CH3CH(CH3)OH* → CH3CH(CH2)OH* + H* on Ru(0001) with 1.3 1,5-cyclooctadiene molecules per nm² preadsorbed, 1.59 nm² cell, cod: 1,5-cyclooctadiene | rev-vdW-DF2 | r(C···H) of the scissile bond in the transition structure 1.53 angstrom | magnitude of the imaginary vibrational wavenumber at the saddle point, slab kept rigid 999 cm⁻¹ | net Bader charge on the adsorbate in the activated complex -0.20 e | ΔE_ZPE‡ for the forward reaction -0.17 eV
*CH2CHCHCH2 + *O → *CH2CHCHCH + *OH on Ir(100) | rev-vdW-DF2 | r(C···H) of the scissile bond in the transition structure 1.47 angstrom | d(H–O) at the transition state for the incipient bond 1.14 angstrom | magnitude of the imaginary vibrational wavenumber at the saddle point, slab kept rigid 892 cm⁻¹ | net Bader charge on the adsorbate in the activated complex -0.83 e | ΔE_ZPE‡ for the forward reaction -0.21 eV
reaction Rh(C2H4)2(acac)* → Rh(CH3C(O)CHC(CH2)O)(C2H4)2* + H* on Rh(111) precovered with 5.7 NH per nm², 1.57 nm² cell, acac: acetylacetonate | rev-vdW-DF2 (remark: the barrier may be far too high, as the path may not begin at the reactant's lowest pose) | r(C···H) of the scissile bond in the transition structure 1.42 angstrom | magnitude of the imaginary vibrational wavenumber at the saddle point, slab kept rigid 747 cm⁻¹ | net Bader charge on the adsorbate in the activated complex -0.52 e | ΔE_ZPE‡ for the forward reaction -0.21 eV